Simulation summary

Q: What does r2SCAN+rVV10 give for the etch step (*O)3Si(CH3) + HCl(g) → (*O)2SiCl(CH3) + *OH (HCl breaking the Si-O back bond) on SiO2 (amorphous, Si-CH3 coverage 4.1 nm⁻²) (four-coordinate Si site, Si-O = 1.62/1.64/1.67 Å and Si-C = 1.85 Å in the initial state, 1.62 Å bond dissociates, 1.45 nm² periodic cell) (remark: may include the release of crowding strain; one patch of a glass that a learned potential made; one site of one small amorphous model; charges from the smooth valence density)?
A: The overall Bader (AIM) charge on the atoms of gas-phase origin with the products adsorbed on the surface is -0.10 e.

Q: What does HSE06 on r2SCAN geometries give for a Zn atom (bonded to 4 O; 3.87 Å from the defect) at an O vacancy holding one H (charge -1; as H on metal; the missing O was bonded to 1 In and 2 Ga; nearest metals Ga at 1.5 Å, Zn at 1.6 Å, Zn at 2.3 Å, Ga at 2.5 Å and Ga at 3.0 Å) in InGaZnO4 (amorphous) (remark: such values missed their lab check; a learned potential made the glass; metals trap two of the electrons, and in HSE06 such forms are almost never as stable as charge +1; the sign means little, as η is near 1)?
A: The electric quadrupole interaction constant C_Q(⁶⁷Zn) is 20.1 MHz.

Q: What does RPBE//rev-vdW-DF2 give for SiCl2(CH3)2* → SiCl(CH3)2* + Cl* on Ru(0001) (remark: not checked against measurements)?
A: The energy of reaction with all species adsorbed separately is -1.37 eV.

Task: estimate the B2GP-PLYP-D3(BJ)//ωB97X-D3(BJ) result for Cl⁻ production by DEA to gas-phase AlCl(OH2) with Al(OH2) as the neutral fragment (remark: not checked against measurements; a structure keeps a stray imaginary mode).
Answer: E_th (thermochemical, 0 K) 1.62 eV

Task: estimate the HSE06 on r2SCAN geometries result for an O atom (bonded to 2 In, 1 Ga and 1 Zn; 3.93 Å from the defect) at interstitial H (charge -1; as a hydroxyl; nearest metals Ga at 2.4 Å, In at 2.5 Å, Ga at 2.8 Å, Ga at 2.9 Å and In at 3.0 Å) in amorphous phase of In-Ga-Zn-O with 1:2:1 cation stoichiometry (remark: such values missed their lab check; a learned potential made the glass; it may ionize in a larger cell; metals trap two of the electrons, and in HSE06 such forms are almost never as stable as charge +1; includes a lasting rearrangement of the glass).
Answer: ¹⁷O QCC (C_Q) 3.72 MHz

Task: estimate the scalar-relativistic MP2 result for an isolated pair of neutral Ar and Ru atoms (lowest electronic state found, relative to the separate atoms) (remark: not checked against measurements; less sure, as one determinant describes the pair poorly).
Answer: E_int at R = 2.2 Å 0.912 eV

Task: estimate the PBE0-D3(BJ) result for the gas-phase reaction Ga(dmae) → Ga + dmae (dmae: 2-dimethylaminoethoxo).
Answer: r(Ga-O), leaving ligand, reactant geometry 1.858 Å, r(Ga-N), leaving ligand, reactant geometry 2.426 Å, total Wiberg-Mayer bond index to the leaving ligand 1.14, total Bader charge of the departing ligand in the reactant complex -0.65 e and D_e (frozen fragment geometries) 450 kJ mol⁻¹

Task: estimate the rev-vdW-DF2//r2SCAN+rVV10 result for atomic N adsorbed on fluorinated bixbyite Y2O3(111), with 3.1 bridging F per nm² (0.52/nm² coverage) (remark: not checked against measurements; a bond of the surface opens).
Answer: adsorption energy, defined as E(adsorbate/surface) − E(surface) − E(free adsorbate) -2.18 eV and ΔE_ads relative to ½ N2(g) 2.98 eV

Task: estimate the r2SCAN + Boltzmann transport with a constant mean free path result for Zr2Ni2Sn (space group P42/mnm, No. 136) (r2SCAN-optimized geometry) (remark: not checked against measurements).
Answer: transverse orbital magnetoresistance Δρ/ρ at Bλ = 100 T nm (averaged over three axes) 3.0 %, transverse orbital magnetoresistance Δρ/ρ at Bλ = 1000 T nm (averaged over three axes) 84 %, longitudinal orbital magnetoresistance Δρ/ρ at Bℓ = 100 T nm, averaged over three axes 1.1 % and longitudinal orbital magnetoresistance Δρ/ρ at Bℓ = 1000 T nm, averaged over three axes 19 %

Q: What does HSE06-D3(BJ)//r2SCAN+rVV10 give for the reaction Si-H* + HfCl4 → Si-Cl* + HfHCl3 on (0001)-oriented β-Si3N4 surface exposing 6.0 Si-H sites/nm² and 6.0 NH sites/nm² (lateral cell area: 1.50 nm²) (remark: not checked against measurements)?
A: The reaction energy to the adsorbed products, relative to the separated reactants is 0.03 eV, the overall energy change of reaction from isolated reactants to isolated products is 0.94 eV and the energy of desorption of the volatile product is 0.91 eV.

Task: estimate the r2SCAN+rVV10//rev-vdW-DF2 result for atomic C overlayer on the N-Ti co-terminated (100) face of TiN (simulation cell of 1.07 nm² in the surface plane) (remark: not checked against measurements).
Answer: mean energy of formation per adsorbate from CH4(g) and H2(g) at 0.9 per nm² 3.34 eV and mean energy of formation per adsorbate from CH4(g) and H2(g) at 3.7 per nm² 3.36 eV

Task: estimate the harmonic transition-state theory on r2SCAN+rVV10//rev-vdW-DF2 result for the reaction Hacac* → acac* + H* on Pt(111) (Hacac: acetylacetone (enol), acac: acetylacetonate) (remark: the same calculation in rev-vdW-DF2 missed its lab check on barriers).
Answer: log10(k_f/s⁻¹) at 200 °C 8.1, log10(k_f/s⁻¹) at 300 °C 9.2, log10(k_f/s⁻¹) at 400 °C 10.0, log10 of the reverse rate constant in s⁻¹ at 300 °C, per site at unit coverages 9.2 and log10 of the reaction probability per gas-surface collision at 300 °C 0.0

Q: What does PBE0-D3(BJ)//ωB97X-D3(BJ) give for the gas-phase dissociative electron attachment e⁻ + Ru(EtCp)Me → Ru(EtCp)⁻ + CH3 (remark: not checked against measurements; a ground state's spin is unsure)?
A: The E_th (thermochemical, 0 K) is 2.42 eV.

Q: What does r2SCAN+rVV10//rev-vdW-DF2 give for the reaction of adsorbed Al(CH3)3F with adsorbed MoF4 to form adsorbed Al(CH3)2F and Mo(CH3)F4 on Mo(110) (remark: the same calculation in rev-vdW-DF2 missed its lab check)?
A: The E_TS − E_IS, with the reactants adsorbed separately as the initial state is 0.97 eV.

Task: estimate the LAK on r2SCAN geometries result for an In atom (bonded to 6 O; 3.19 Å from the defect) at interstitial H (charge -1; as H on metal; nearest metals Ga at 1.6 Å, Ga at 2.9 Å, Ga at 3.1 Å, In at 3.2 Å and In at 3.2 Å) in amorphous phase of In-Ga-Zn-O with 1:4:1 cation stoichiometry (remark: such values missed their lab check, which had only other elements; a learned potential made the glass; usually not the lowest form at this charge; includes a lasting rearrangement of the glass).
Answer: ¹¹⁵In C_Q 74 MHz

Task: estimate the DFT-r2SCAN result for an O atom (bonded to 4 In; 2.66 Å from the defect) at an O vacancy (charge +2; the missing O was bonded to 4 In; nearest metals In at 2.3 Å, In at 2.5 Å, In at 2.5 Å, In at 2.6 Å and In at 3.1 Å) in In2O3 (amorphous) (remark: not checked against measurements; a learned potential made the glass; without the cell's charged background, about 0.2 eV higher per unit of positive charge; with the core hole its sign may differ).
Answer: initial-state chemical shift of the O 1s binding energy from its mean in the defect-free film 0.51 eV and initial-state O 1s core-level shift (CLS) from the same atom's binding energy in the pristine structure 0.50 eV

Task: estimate the PBE0-D3(BJ)/SMD//B3LYP-D4 result for the aqueous reaction HF + H4O7Si4 (SMILES O[Si]12O[SiH]3O[SiH](O[SiH](O3)O1)O2) → H3FO6Si4 (SMILES F[Si]12O[SiH]3O[SiH](O[SiH](O3)O1)O2) + H2O (solutes in molecular (undissociated) form, 1 M in pure water, implicit solvation only) (remark: checked against only a few measurements; the continuum hydrates HF too weakly).
Answer: ΔG at 25 °C -16.5 kJ mol⁻¹

Task: estimate the DFT-r2SCAN result for Mo2N (space group I41/amd) (remark: not checked against measurements).
Answer: area-normalized bulk ballistic conductance G_bal/A along [110] at 300 K 0.902 ×10¹⁵ S/m²

Q: What does ωB97M-V//ωB97X-D3(BJ) give for the gas-phase dissociative ionization e⁻ + Si(SiH3)Cl → Si(SiH3)⁺ + Cl + 2 e⁻ (remark: not checked against measurements)?
A: The E_th (thermochemical, 0 K) is 11.89 eV.

Q: What does DFT-r2SCAN give for the planar-constrained layered hexagonal phase of GaN with 2.08% of the cations replaced by Be and 2.08% of the anions by O (cell and ions relaxed to zero stress, single Ga47BeN47O SQS cell) (remark: the same calculation in HSE06 missed its lab check)?
A: The theoretical energy gap (counting any defect levels) is 1.88 eV.

Task: estimate the TASK result for oxygen vacancy (V_O) close to the interface between amorphous Al2O3 and amorphous InGa3Zn2O8 (z = 4.9 Å into a-InGa3Zn2O8 (z = 0 at interface 1), bonding neighbors: 1 Ga, 1 In, 1 Zn) (remark: one site in one model; a metastable level in HSE06; the glass itself may hold the carrier; a lower structure may be missing; the same calculation in HSE06 missed its lab check).
Answer: (+2/+1) charge transition level above the VBM of amorphous InGa3Zn2O8 2.07 eV

Task: estimate the LAK on r2SCAN geometries result for a Zn atom (bonded to 5 O at 1.99 to 2.22 Å) in amorphous phase of In-Ga-Zn-O with 2:3:1 cation stoichiometry (defect-free, melt-quenched sample 2) (remark: such values missed their lab check; a learned potential made the glass).
Answer: electric quadrupole interaction constant C_Q(⁶⁷Zn) 27.9 MHz

Task: estimate the optB88-vdW//rev-vdW-DF2 result for CN adsorbed on Si-terminated tetragonal MoSi2(112) (simulation cell of 1.24 nm² in the surface plane) (remark: not checked against measurements; the surface itself rearranges).
Answer: average formation energy ΔE_form per adsorbed species at 8.1 adsorbates/nm², with gaseous CH4, NH3 and H2 as references 2.58 eV and average formation energy ΔE_form per adsorbed species at 9.7 adsorbates/nm², with gaseous CH4, NH3 and H2 as references 2.61 eV

Q: What does detailed balance with unit sticking on rev-vdW-DF2 give for N2/Rh(211) (remark: this method missed its lab check on binding energies)?
A: The desorption rate constant at 200 °C, log10(k/s⁻¹) is 6.7, the desorption rate constant at 300 °C, log10(k/s⁻¹) is 8.1 and the desorption rate constant at 400 °C, log10(k/s⁻¹) is 9.1.

Q: What does scalar-relativistic Hartree-Fock give for the Ne + Y system (two neutral atoms in free space) (most stable electronic state found, E = 0 for the dissociated atoms) (remark: not checked against measurements)?
A: The E_int at R = 1.8 Å is 3.076 eV, the E_int at R = 2 Å is 1.507 eV, the E_int at R = 2.2 Å is 0.848 eV, the E_int at R = 2.4 Å is 0.558 eV, the E_int at R = 2.6 Å is 0.396 eV and the E_int at R = 2.8 Å is 0.286 eV.

Q: What does scalar-relativistic PBE0 give for the O + Ti system (two neutral atoms in free space) (lowest-energy electronic solution found, head-on encounter, energy as E_CM) (remark: not checked against measurements)?
A: The distance of closest approach at 1000 eV is 0.3619 Å and the distance of closest approach at 3000 eV is 0.2231 Å.

Task: estimate the rev-vdW-DF2 result for AlClI2* on Al-terminated Al3Ti(110) (remark: some starts fell apart, so it may be short-lived).
Answer: minimum bond length from adsorbed-species aluminum to surface titanium 2.67 Å, shortest bond from adsorbate Al to surface Al 2.86 Å, minimum bond length from adsorbed-species chlorine to surface aluminum 2.39 Å, minimum bond length from adsorbed-species iodine to surface aluminum 2.86 Å, d_Al–Cl of the adsorbed species 2.38 Å and longest Al-I bond length in the adsorbate 2.74 Å

Task: estimate the transition-state theory on rev-vdW-DF2//r2SCAN+rVV10 result for the reaction AlCH3(g) + H* → AlH(CH3)* (insertion in a surface bond) at a surface C atom on H-terminated 4H-SiC(000-1) (0.98 nm² slab cell) (remark: not checked against measurements).
Answer: log10(rate/s⁻¹) per free site from the gas at 1 Torr, 1100 °C -2.1, log10(rate/s⁻¹) per free site from the gas at 1 Torr, 1350 °C -1.1 and log10(rate/s⁻¹) per free site from the gas at 1 Torr, 1600 °C -0.4

Task: estimate the r2SCAN-D4//ωB97X-D3(BJ) result for the gas-phase dissociative electron attachment e⁻ + nOctSH → CH3CH2CH2CH2CH2CH2CH2CHSH⁻ + H (parent molecule: 1-octanethiol) (remark: not checked against measurements).
Answer: E_th (thermochemical, 0 K) 3.21 eV

Task: estimate the scalar-relativistic LDA result for the H + Cl system (two neutral atoms in free space) (most stable electronic state found, E = 0 for the dissociated atoms) (remark: not checked against measurements).
Answer: E_int at R = 0.6 Å 30.66 eV, E_int at R = 0.7 Å 14.47 eV, E_int at R = 0.8 Å 5.201 eV, E_int at R = 0.9 Å -0.051 eV, E_int at R = 1 Å -2.938 eV and E_int at R = 1.1 Å -4.420 eV

Q: What does transition-state theory on HSE06-D3(BJ)//r2SCAN+rVV10 give for the reaction O-[C3H9Si]* + HfCp(NMe2)3 → O-Hf(C5H5)(NMe2)2* + [C3H9Si]NMe2 (HfCp(NMe2)3 = (cyclopentadienyl)tris(dimethylamido)hafnium) at a full inhibitor layer of (dimethylamino)trimethylsilane (bound by SiMe3(NMe2) + H* → SiC3H9* + C2H7N; 2.5 per nm²), less one molecule per cell, on a-HfO2 with an OH site density of 6.7 sites/nm² (1.19 nm² slab cell, gas phase at 10 Pa) (remark: not checked against measurements; from a constrained structure, not a true saddle; one patch of a glass that a learned potential made; the true top may be higher; with estimated vibrations)?
A: The log10 of the rate constant from the adsorbed state in s⁻¹ at 250 °C is -9.3.

Task: estimate the r2SCAN+rVV10 result for the reaction Mg* + 2 F* + Al(CH3)3(g) → Mg vacancy + MgF(CH3)(g) + AlF(CH3)2(g) at a top Mg atom (originally bonded to 5 F) on (110) surface of MgF2 (lateral cell area of 1.58 nm²) (remark: this method missed its lab check on which materials etch).
Answer: energy change of the overall reaction per etched atom 6.09 eV